compound & space group & functional & remark & result \\
\hline
triclinic KCu$_3$Ni$_3$Sc(P$_2$O$_7$)$_4$ & P1, No. 1 & r2SCAN+U & - & maximum on-site magnetic moment 1.74 Bohr magnetons; magnetisation μ$_{0M}$ 0.02 T; energy of the lowest non-ferromagnetic order relative to the ferromagnetic state -6 meV per magnetic atom \\
tetragonal La$_{22}$EuThCu$_{24}$Bi$_{32}$ & I$\bar{4}$, No. 82 & r2SCAN+rVV10 & the magnetic order is undecided & maximum on-site magnetic moment 6.81 Bohr magnetons; magnetisation μ$_{0M}$ 0.04 T; energy of the lowest non-ferromagnetic order relative to the ferromagnetic state 0.0 meV per magnetic atom \\
tetragonal Cs$_5$Ge$_3$ & P$\bar{4}$b2, No. 117 & DFT-r2SCAN & the magnetic order is undecided & maximum on-site magnetic moment 0.03 Bohr magnetons; magnetisation μ$_{0M}$ 0.00 T; absolute spin polarisation at the Fermi level 4 % \\
CrV2O4 & P1 & DFT-r2SCAN & the magnetic order is undecided & maximum on-site magnetic moment 2.81 Bohr magnetons; magnetisation μ$_{0M}$ 0.32 T; absolute spin polarisation at the Fermi level 38 %; energy of the lowest non-ferromagnetic order relative to the ferromagnetic state -157 meV per magnetic atom \\
CsCu3Co4Ge2O12 & C2/m & r2SCAN+U & - & maximum on-site magnetic moment 1.01 Bohr magnetons; magnetisation μ$_{0M}$ 0.00 T \\
monoclinic Nb$_3$V$_7$O$_{20}$ & Cm, No. 8 & DFT-r2SCAN & the magnetic order is undecided & maximum on-site magnetic moment 1.31 Bohr magnetons; energy of the lowest non-ferromagnetic order relative to the ferromagnetic state 4 meV per magnetic atom \\
rhombohedral Mg$_2$Ni$_4$Ir$_9$Cu$_5$ & R3m, No. 160 & DFT-r2SCAN & - & maximum on-site magnetic moment 0.40 Bohr magnetons; magnetisation μ$_{0M}$ 0.01 T; absolute spin polarisation at the Fermi level 7 % \\
rhombohedral Pb$_3$CuRu$_4$O$_{14}$ & R$\bar{3}$m, No. 166 & DFT-r2SCAN & the magnetic order is undecided & maximum on-site magnetic moment 1.02 Bohr magnetons; magnetisation μ$_{0M}$ 0.13 T; absolute spin polarisation at the Fermi level 1 % \\
hexagonal Ca$_5$As$_3$ & P6$_3$/mcm, No. 193 & r2SCAN+rVV10 & the magnetic order is undecided & maximum on-site magnetic moment 0.06 Bohr magnetons; magnetisation μ$_{0M}$ 0.05 T; absolute spin polarisation at the Fermi level 3 % \\
tetragonal FeAl$_2$O$_4$ & I4$_1$/amd, No. 141 & r2SCAN+U & - & maximum on-site magnetic moment 3.31 Bohr magnetons; magnetisation μ$_{0M}$ 0.00 T; energy of the lowest non-ferromagnetic order relative to the ferromagnetic state -15 meV per magnetic atom \\
trigonal Sc$_4$Ta$_2$C$_5$ & P$\bar{3}$m1, No. 164 & DFT-r2SCAN & the magnetic order is undecided & maximum on-site magnetic moment 0.27 Bohr magnetons; magnetisation μ$_{0M}$ 0.02 T; absolute spin polarisation at the Fermi level 2 %; energy of the lowest non-ferromagnetic order relative to the ferromagnetic state 0.0 meV per magnetic atom \\
cubic ZrCoNi$_4$ & F$\bar{4}$3m, No. 216 & DFT-r2SCAN & - & maximum on-site magnetic moment 1.85 Bohr magnetons; magnetisation μ$_{0M}$ 0.41 T; absolute spin polarisation at the Fermi level 55 %; energy of the lowest non-ferromagnetic order relative to the ferromagnetic state 49 meV per magnetic atom \\
Ta2CoRu & Fm-3m & DFT-r2SCAN & - & maximum on-site magnetic moment 1.68 Bohr magnetons; magnetisation μ$_{0M}$ 0.43 T; absolute spin polarisation at the Fermi level 51 %; energy of the lowest non-ferromagnetic order relative to the ferromagnetic state 28 meV per magnetic atom \\
V7O8 & Cm & r2SCAN+U & the magnetic order is undecided & maximum on-site magnetic moment 2.16 Bohr magnetons; magnetisation μ$_{0M}$ 0.00 T; absolute spin polarisation at the Fermi level 0.00 % \\
rhombohedral Ba$_4$W$_3$O$_{12}$ & R$\bar{3}$m, No. 166 & DFT-r2SCAN & - & maximum on-site magnetic moment 0.50 Bohr magnetons; magnetisation μ$_{0M}$ 0.00 T; absolute spin polarisation at the Fermi level 0.00 %; energy of the lowest non-ferromagnetic order relative to the ferromagnetic state -10 meV per magnetic atom \\
TcGa31Sn8Sb16Te7I & Cm & r2SCAN+rVV10 & the magnetic order is undecided & maximum on-site magnetic moment 0.67 Bohr magnetons; magnetisation μ$_{0M}$ 0.01 T; energy of the lowest non-ferromagnetic order relative to the ferromagnetic state 0.0 meV per magnetic atom \\